Simulation summary

* the gas-phase dissociative electron attachment e⁻ + GeF(OH)2 → GeF(OH)⁻ + OH: ωB97M-V//ωB97X-D3(BJ) (remark: not checked against measurements) Eth (thermochemical, 0 K) 1.53 eV
* the gas-phase dissociative electron attachment e⁻ + Ge(SH)3 → Ge(SH)2⁻ + SH: B2GP-PLYP-D3(BJ)//ωB97X-D3(BJ) (remark: not checked against measurements) Eth (thermochemical, 0 K) 0.46 eV